La2TiO3S2 (Cm) by r2SCAN meta-GGA -> volume 19.0 A^3/atom
YScCo4Si2B2 (P4/mmm) by r2SCAN meta-GGA -> calculated band gap Eg 0.00 eV